First-principles data

Task: estimate the r2SCAN-D4//ωB97X-D3(BJ) result for the bimolecular gas-phase exchange Ta(CH₃O)₅ + BH₃ → TaH(CH₃O)₄ + BH₂OCH₃ (remark: not checked against measurements).
Answer: enthalpy of reaction at 298 K -24.9 kJ mol⁻¹

Task: estimate the ωB97M-V//ωB97X-D3(BJ) result for the gas-phase oxidative addition Mo(CO)5 + HCl → MoHCl(CO)5 (remark: this method missed its lab check on transition metals' reaction enthalpies).
Answer: enthalpy of reaction at 298 K -84.9 kJ mol⁻¹, ΔG_r at 1 bar and 100 °C -35.6 kJ mol⁻¹, ΔG_r at 1 bar and 200 °C -22.2 kJ mol⁻¹, ΔG_r at 1 bar and 300 °C -8.8 kJ mol⁻¹ and ΔG_r at 1 bar and 400 °C 4.4 kJ mol⁻¹

Q: What does PBE0-D3(BJ) give for the gas-phase reaction IrH(PF3)4 + NH3 → Ir(NH2)(PF3)4 + H2 (remark: not checked against measurements; a species has a lower, rearranged form)?
A: The reaction enthalpy at 298 K is 132.5 kJ mol⁻¹ and the molar reaction entropy Δ_rS_m at 298 K and 1 bar is -26 J/(mol K).

Q: What does optB88-vdW//PBE0-D3(BJ) give for the gas-phase reaction AlH2(EtCp) → AlH + cyclo[C(CH2CH3)CHCH2CHCH] (remark: the same calculation in ωB97M-V missed its lab check)?
A: The reaction enthalpy at 298 K is 188.9 kJ mol⁻¹.